According to r²SCAN, an O atom (bonded to 3 Ga and 1 Zn; 3.05 Å from the defect) at an O vacancy (charge +2; the missing O was bonded to 1 In and 2 Ga; nearest metals In at 2.4 Å, Ga at 2.4 Å, Zn at 2.7 Å, Zn at 2.8 Å and Zn at 3.0 Å) in amorphous oxide with a metal composition of In:Ga:Zn = 1:2:1 (remark: not checked against measurements; a learned potential made the glass; without the cell's charged background, about 0.2 eV higher per unit of positive charge; with the core hole its sign may differ) has an initial-state O 1s core-level shift (CLS) from the mean O binding energy in the defect-free film of 0.03 eV and a ΔE_B(O 1s, initial state) with respect to the same site in the defect-free cell of -0.21 eV. According to rev-vdW-DF2, the band of the scissor of SiH2 bonded to C and Ge (one mode per cell) at the reacting site after the step SiH3CH3(g) → SiH2CH3* + H* (at two bonded surface atoms (bare Ge and bare Ge)) on Si(110) with adsorbed H covering the rest of the surface (lateral cell size 1.3 nm²) (remark: the product may have lower forms) has a harmonic vibrational frequency of 904 cm⁻¹. At the HSE level, a pair made of Ga on the Si site and Ga on the Si site in 4H-carborundum (P6_3mc) (global-minimum configuration found for each charge state) (remark: not checked against measurements) shows a change in defect formation energy at -1.5% volumetric strain under hydrostatic deformation, charge state -1, Fermi level at the VBM of 194 meV, a change in defect formation energy at +1.5% volumetric strain under hydrostatic deformation, charge state -1, Fermi level at the VBM of -191 meV, a change in defect formation energy at -2% biaxial strain in the (001) plane for charge state -1, with the Fermi level at the VBM of 287 meV, a change in defect formation energy at +2% biaxial strain in the (001) plane for charge state -1, with the Fermi level at the VBM of -477 meV, a ΔE_form (-1% strain, uniaxial stress ∥ [100], q = -1, E_F at VBM, most stable orientation) of -65 meV and a ΔE_form (+1% strain, uniaxial stress ∥ [100], q = -1, E_F at VBM, most stable orientation) of -148 meV. At the rev-vdW-DF2 on r2SCAN+rVV10 geometries level, the reaction Si-O + H2 → Si-H + H-O of one molecule with one Si-O bond in Si4O5N2 in non-crystalline form (arithmetic mean across 3 typical bonds) (remark: the same calculation in r2SCAN+rVV10 missed its lab check on reaction energies; a learned potential made the glass; at some sites the attacked bond doesn't fully break) shows an overall reaction energy from the free gas molecule and guest-free glass to the product (negative if downhill) of 1.93 eV. At the HSE06 ΔSCF on r2SCAN+rVV10 geometries level, a surface Al atom (bonded to 5 O, and to F of the adsorbate; level with the adsorbate-free surface's top heavy atom) beside reacted HF (split into F (on Al) and H (on O)) on bare α-Al2O3(1-102) (coverage 0.82 per nm²) (remark: its lab check passed, but had no case like this; other products may be lower) shows a XPS chemical shift of Al 2p3/2 from the substrate component of 0.09 eV. According to transition-state theory on PBEsol with r2SCAN+rVV10's prefactor, a single Ag atom adsorbed on Ir(111) at a biaxial strain of −3% (remark: not checked against measurements) has an adatom hop rate per path along the easy diffusion direction at 25 °C of 2.6e+10 s⁻¹ and an adatom hop rate per path along the easy diffusion direction at 100 °C of 5.7e+10 s⁻¹. At the r2SCAN ΔSCF on r2SCAN+rVV10 geometries level, an O atom (bonded to O, and to In of the surface) of intact adsorbed O2 on clean (110) surface of InP (surface concentration Γ = 0.68 nm⁻²) (remark: not checked against measurements; a bond of the surface opens; less sure, as electrons probably drifted into a level that the hole pulls down) shows a shift in O 1s core ionisation energy relative to oxygen attached to 2 H in H2O gas of -4.12 eV and a final-state effect on the O 1s core-electron binding energy shift from O bonded to 2 H in gaseous H2O of -5.79 eV. At the PBEsol ΔSCF on r2SCAN+rVV10 geometries level, an N atom (bonded to H and 2 C, and to Ti of the surface) of intact adsorbed HNMe2 on hydroxylated anatase TiO2(001), with 4.7 terminal OH per nm² (coverage 0.78 per nm²) (remark: the real surface's full reconstruction is left out; at best metastable, as a reacted form is lower) shows a binding energy E_b of the nitrogen 1s level with respect to the vacuum level of the surface without adsorbates (calibrated to one measured line) of 405.49 eV. According to r2SCAN+rVV10, a surface Si atom (bonded to Si and 2 Ge, and to Si of the adsorbate; 0.1 Å below the adsorbate-free surface's top heavy atom) beside the adsorbed product of the step Si-H* + SiCl4 → Si-SiCl3* + HCl on Si0.5Ge0.5(100)-(2×1), with one H on each dimer atom (coverage 0.82 per nm²) (remark: one random arrangement of the alloy; the product may have lower forms) has a r(Si-Si) of 2.37 Å, a Si-Ge bond length (min) of 2.40 Å, a largest bonded Si–Ge distance of 2.45 Å and a surface–adsorbate Si–Si bond distance of 2.32 Å. At the LDA level, SrZrO3 (perovskite, 8 f.u.) with Na-for-Sr substitution (×2) and O vacancy (×1) (lowest-energy configuration found, zero stress, space group Pm, pseudocubic axes a ≤ b ≤ c, single-domain response at 0 K and constant strain) (remark: the same calculation in r2SCAN+rVV10 missed its lab check; the cell is polar, so this may be a frozen ferroelectric's response) shows a min. principal dielectric constant (static) of 26.5, an intermediate principal component of the diagonalized static dielectric tensor of 32.8 and a largest eigenvalue of the static dielectric tensor of 34.6. According to r2SCAN ΔSCF on r2SCAN+rVV10 geometries, a surface Al atom (bonded to 6 Al, and to Cl of the adsorbate; 0.3 Å above the adsorbate-free surface's top heavy atom) beside the adsorbed product of the step BCl3 → BCl2* + Cl* on clean Al(111) (surface concentration Γ = 0.91 nm⁻²) (remark: its lab check passed, but had no case like this; the product may have lower forms) has an Al 2p3/2 core-level binding energy relative to E_F (calibrated against one experimental peak) of 73.03 eV, a XPS chemical shift of Al 2p3/2 from the substrate component of 0.38 eV, an initial-state term of ΔE_B(Al 2p3/2) relative to the substrate line of 0.27 eV and a screening component of the substrate-referenced aluminum 2p3/2 binding-energy shift of 0.11 eV. According to DD-PBE0 on HSE06 geometries, a pair made of Mg on the Zr site and Ta on the Zr site in monoclinic zirconium(IV) oxide (P2_1/c) (charge -2, spin 1/2, about C1 symmetry, nucleus: Zr with 7 O at 2.06 to 2.28 Å, 3.45 Å from the atom with the most spin) (remark: hardly checked against measurements for such a metal; the isotropic part lacks core polarization) has an axial hyperfine parameter b of ⁹¹Zr (defined by A∥ = a + 2b) of 0.56 MHz.